{"compound": "HfZrS3Se", "space_group": "P3m1", "method": "LDA", "formation energy from the elements [eV per atom]": -1.71}
{"compound": "K2Au2I3Cl3", "space_group": "Fmm2", "method": "r²SCAN", "remark": "doubtful: it includes the strain energy of another functional's geometry", "formation energy from the elements [eV per atom]": -1.01}
{"compound": "monoclinic HfO2", "space_group": "P21/c", "method": "r²SCAN", "remark": "doubtful", "harmonic average of the effective mass of holes over crystal directions [m₀]": 2.545}
{"compound": "CdMnSeTe", "space_group": "R3m, No. 160", "system": "uniaxially strained by +1% along [0001]", "method": "SCAN", "remark": "not the ground state", "largest single-site spin moment (m_max) [Bohr magnetons]": 4.445}